- trigonal Tb₂CF₂ (P3̄m1): DFT (r2SCAN) (remark: 4f moments left out) total magnetic moment per atom 0.00 μ_B/atom
- YScS3 (Pnma): HSEsol total magnetic moment per atom 0.00 μ_B/atom
- orthorhombic Eu₂LuBe₂Si₄ (Amm2): DFT (r2SCAN) total magnetic moment per atom 1.62 μ_B/atom
- hexagonal Co₃Zn (P6₃/mmc): DFT (r2SCAN) total magnetic moment per atom 1.34 μ_B/atom